DFT results

Crystal & Symmetry & System & Functional & Remark & Result \\
\hline
Si(001)-2×1 surface with a single subsurface C atom beneath the reactive site, otherwise clean & - & reaction BH2* → BH* + H* (decomposition of an adsorbed fragment; the group's H moves to a surface Si atom that is three or more bonds from its site, and its B atom bonds to a surface Si atom that is two bonds from its site) at the two atoms of one dimer (Si-BH2 and Si-H), 2.36 nm² cell & r2SCAN+rVV10 & the surface rearranged as it relaxed & TS distance between the H and Si atoms that become bonded 1.80 Å; TS distance between the B and Si atoms that become bonded 2.02 Å; d(B–H) at the TS (bond cleaved) 1.42 Å; lower bound on the imaginary frequency of the transition state 192 1/cm \\
InMe3 adsorbed on amorphous SiO2 with 4.1 F per nm² & - & coverage 0.69 per nm², intact & rev-vdW-DF2//r2SCAN+rVV10 & not checked against measurements; one small patch, and a learned potential made the glass; the surface is metastable, as it has a lower form & E$_{ads}$ (negative for stable adsorption) -0.45 eV \\
reduced-density amorphous InGaZnO$_{4}$ (ρ = 5.53 g cm⁻³) & - & O atom (bonded to 3 Ga at 1.88 to 1.92 Å), defect-free, quenched sample 7 & r2SCAN & such values missed their lab check; a learned potential made the glass & electric quadrupole coupling constant C_Q of the O-17 nucleus 5.46 MHz; electric-field-gradient (EFG) asymmetry η 0.20 \\
SiMe3Cl adsorbed on Si(100)-(2×1), with one OH and one H on each dimer, and every OH on the same side of the row & - & coverage 0.85 per nm², intact & rev-vdW-DF2//r2SCAN+rVV10 & not checked against measurements & E$_{ads}$ (negative for stable adsorption) -0.46 eV \\
amorphous oxide of In and Ga in the atomic ratio 1:5 & - & O atom (bonded to 2 In and 1 Ga; 3.50 Å from the defect) at an O vacancy (charge 0; the missing O was bonded to 1 In and 3 Ga; nearest metals Ga at 1.3 Å, In at 2.2 Å, Ga at 2.4 Å, Ga at 3.0 Å and In at 3.5 Å) & r2SCAN & not checked against measurements; a learned potential made the glass; with the core hole its sign may differ & O 1s BE shift (initial state only) vs. mean O BE of the defect-free film -0.59 eV; ΔE$_{B}$(O 1s, initial state) with respect to the same site in the defect-free cell -0.26 eV \\
amorphous HfO2 with 6.7 OH per nm² & - & tetrakis(dimethylamido)hafnium adsorbed on a full inhibitor layer of ethanol (bound by EtOH + OH* → C2H5O* + H2O; 5.9 per nm²), less one molecule per cell,, 1.19 nm² cell, gas at 10 Pa & transition-state theory on HSE06-D3(BJ)//r2SCAN+rVV10 & not checked against measurements; one patch of a glass that a learned potential made; with estimated vibrations & common logarithm of the fraction of sites occupied by the intact molecule at equilibrium at 250 °C, disregarding reactions -7.0 \\
gaseous ZrH2F & - & name: fluorodihydridozirconium & ωB97M-V//ωB97X-D3(BJ) & a ground state's spin is unsure & contribution of zirconium 4d atomic orbitals to the molecular orbital holding the excess electron in the relaxed anion 97 %; root-mean-square radius of the excess electron's orbital at the optimized anion geometry 1.5 Å \\
the reaction CCC(C)O* → CCCC* + O* on Ru(10-11) & - & - & harmonic transition-state theory on optB88-vdW//rev-vdW-DF2 & the same calculation in rev-vdW-DF2 missed its lab check on barriers & log10 k$_{f}$(200 °C) in s⁻¹ -0.3; log10 k$_{f}$(300 °C) in s⁻¹ 1.9; log10 k$_{f}$(400 °C) in s⁻¹ 3.4; log10 k$_{b}$ (s⁻¹ per site, unit coverages) at 300 °C -2.2 \\
the (33-62) twin boundary in WC-type TaN & - & - & PBEsol & not checked against measurements & grain boundary formation energy 2.898 J/m² \\
C$_{2}$H$_{2}$ on the bare tungsten (110) surface & - & coverage 0.88 per nm², intact & r2SCAN+rVV10 & - & adsorption-induced work function change -0.36 eV \\
wurtzite AlN alloyed with Hf at 4.17% of the metal sites and C at 4.17% of the non-metal sites & - & stress-free, one quasi-random Al46Hf2C2N46 cell, single domain & HSE06 & the same calculation in r2SCAN+rVV10 missed its lab check & piezo coefficient d33 7.3 pm/V; piezo coefficient d31 -2.8 pm/V; piezo coefficient d15 -2.3 pm/V; clamped-film piezoelectric coefficient d33,f along c 5.56 pm/V \\
β-silicon nitride & P6$_{3}$/m & point defect N$_\text{Si}$, net spin 0 μB at charge +1 and 1 μB at charge 0 & r2SCAN & - & mass-weighted displacement ΔQ between charge states +1 and 0 2.96 amu^½ Å; largest atomic displacement between the +1 and 0 charge states 0.41 Å \\
bare Pnma-NiSi(010) (shortest cell edge along b) & - & C atom (bonded to 3 H and Si; one of 3 alike) of intact adsorbed SiMe3(OMe), coverage 0.89 per nm² & RPBE ΔSCF on r2SCAN+rVV10 geometries & its lab check passed, but had no case like this; the thin slab distorts; the surface is metastable, as it has a lower form & binding energy of the C 1s photoemission line (zero at the Fermi level, calibrated using one measured line) 284.59 eV \\
ZrF$_{4}$ bulk & C2/c & etch reaction ZrF4(s) + 3 H(Me2amd)(g) → ZrF(Me2amd)3(g) + 3 HF(g) (Me2amd = N,N'-dimethylacetamidinate) & rev-vdW-DF2//r2SCAN+rVV10 & only r2SCAN+rVV10 has a lab check's verdict & total reaction energy per atom removed 3.37 eV \\
sapphire (alumina) & - & point defect S$_\text{i}$, in the lowest form on its migration path & r2SCAN & a rival form or path lies close; not checked against measurements & algebraically smallest eigenvalue of P$_{ij}$, the elastic dipole tensor, in the -2 charge state with E$_{F}$ at the valence-band edge (positive if the crystal expands) 22.4 eV; middle principal elastic dipole moment at charge -2, Fermi level at VBM (sign convention: positive expands the crystal) 44.4 eV; P$_{max}$(q = -2, E$_{F}$ = E$_{VBM}$), largest eigenvalue of the elastic dipole tensor (positive = expansion) 56.8 eV \\
Al-for-Ti substitution in amorphous Ti$_{35}$Al$_{15}$N$_{50}$ & - & mean over sites & RPBE on r2SCAN geometries & not checked against measurements; a learned potential made the glass & E$_{sub}$ with μ_Al and μ_Ti set to the bulk elements 1.07 eV \\